DFT results

nickel gallium germanide (NiGaGe) (#129) was studied in r²SCAN, where its mean atomic volume equals 14 A^3/atom. La4Ni4As2SbP (Imm2) was studied in GGA-PBEsol, where its bulk modulus B equals 104 GPa.